{"compound": "Hf3Sb", "space_group": "I-4", "system": "(110) surface, 15.7 Å film", "method": "r2SCAN", "vacuum work function [eV]": 3.56}
{"compound": "Fe4Ni5", "system": "(100)-cut slab, parent-cubic {110} orientation, with a thickness of about 11 Å", "method": "HISS", "remark": "doubtful: the run may have ended in a false, metastable or unconverged electronic or spin state", "vacuum work function [eV]": 3.71}
{"compound": "Ti4Fe2As3", "system": "(010)-cut slab, ~11 Å thick ({10-10} of the parent hexagonal lattice), outermost Ti replaced by Nb", "method": "optPBE-vdW", "vacuum work function [eV]": 4.22}
{"compound": "(001) PdIn surface", "space_group": "P213", "system": "7.8-Å-thick slab", "method": "r²SCAN+D3(BJ)-ATM", "vacuum work function [eV]": 4.39}
{"compound": "(010) Hf2ZrCoCu2Al3 surface", "space_group": "Amm2", "system": "11.1-Å-thick slab", "method": "PBEsol", "vacuum work function [eV]": 3.63}
{"compound": "(100) Ir3Co surface", "space_group": "Imm2", "system": "4.0-Å-thick slab", "method": "vdW-DF-C09", "vacuum work function [eV]": 4.53}
{"compound": "TiMoSeTe3", "space_group": "C2/m", "system": "isolated sheet, layer count 1", "method": "r2SCAN", "remark": "doubtful", "vacuum work function [eV]": 5.21}
{"compound": "Zr4CuAs", "space_group": "P4/mcc", "system": "(101) surface, 8.3 Å film", "method": "LDA", "vacuum work function [eV]": 3.39}
{"compound": "GaSe (gallium selenide)", "system": "point defect Bi_Se in a sheet, substitution level 1/18", "method": "PBEsol", "remark": "doubtful", "vacuum work function [eV]": 5.44}
{"compound": "Sn2S3 (tin sesquisulfide)", "system": "point defect Cl_S (2-fold site) in a sheet, substitution level 1/18", "method": "HSE06", "vacuum work function [eV]": 4.36}
{"compound": "(110) CoPd2Al3 surface", "space_group": "P4/mmm", "system": "4.1-Å-thick slab", "method": "r2SCAN", "remark": "doubtful", "vacuum work function [eV]": 4.83}
{"compound": "(110) TiPd2Zn3 surface", "space_group": "P4mm", "system": "4.5-Å-thick slab", "method": "PBEsol", "vacuum work function [eV]": 4.47}
{"compound": "(10-10) Y3RhGa3Sn2 surface", "space_group": "P-62m", "system": "6.2-Å-thick slab", "method": "r2SCAN", "vacuum work function [eV]": 3.65}
{"compound": "(001) V11Co surface", "space_group": "Immm", "system": "18.4-Å-thick slab", "method": "PBEsol", "vacuum work function [eV]": 4.86}
{"compound": "(101) Rh4Ni surface", "space_group": "I4/m", "system": "9.4-Å-thick slab", "method": "PBEsol", "vacuum work function [eV]": 4.70}
{"compound": "(100) Ta6WC7 surface", "space_group": "C2/m", "system": "9.8-Å-thick slab", "method": "HLE17", "vacuum work function [eV]": 4.53}
{"compound": "(110) Sc2RhZn surface", "space_group": "Fm-3m", "system": "9.2-Å-thick slab", "method": "PBEsol", "vacuum work function [eV]": 3.61}
{"compound": "TaNiTe2", "space_group": "Pmna", "system": "isolated sheet, 2 layers thick", "method": "r²SCAN+D3(BJ)", "vacuum work function [eV]": 4.37}
{"compound": "(010) MoRuNi surface", "space_group": "P21/m", "system": "6.3-Å-thick slab", "method": "r²SCAN+rVV10", "vacuum work function [eV]": 4.93}
{"compound": "(100) ScNiP surface", "space_group": "Pnma", "system": "9.4-Å-thick slab", "method": "PBEsol", "vacuum work function [eV]": 4.60}
{"compound": "(100) Ag5Cu3 surface", "space_group": "I4mm", "system": "3.9-Å-thick slab", "method": "HSE06", "vacuum work function [eV]": 4.37}
{"compound": "(001) La4Zn2O surface", "space_group": "I4/mmm", "system": "14.6-Å-thick slab", "method": "HSE06", "vacuum work function [eV]": 2.13}
{"compound": "NbMoS3Se", "space_group": "Pm", "system": "sheet, 1 layer", "method": "r2SCAN", "remark": "doubtful", "vacuum work function [eV]": 5.97}
{"compound": "Hf2ZrTiTe8", "system": "isolated sheet", "method": "r2SCAN", "vacuum work function [eV]": 4.90}